HSE06 on r²SCAN geometries predicts that the Se PKA in tungsten diselenide (2H polytype, bonded to 3 W, 150-atom cell at 0 K, at r2SCAN+rVV10's lattice, kicked along [-1 0.04 0.96 0.42], 4° from pointing at a bonded neighbour, on a line that passes 0.2 Å from the W atom 2.5 Å ahead, one trajectory after a recoil of 35.7 eV) (remark: not checked against measurements) has a stored defect energy after relaxation of 9.62 eV.